First-principles data

With DFT-HSE06, we obtain for CsOsF₆ (R3̄) (+1.5% uniaxial strain along [1-100]) a magnetization M of 0.38 μB/atom.

Calculations on CaReF₆ (R3̄) (+2% biaxial strain in the (11-20) plane) with DFT-HSE06 yield a magnetization M of 0.38 μB/atom.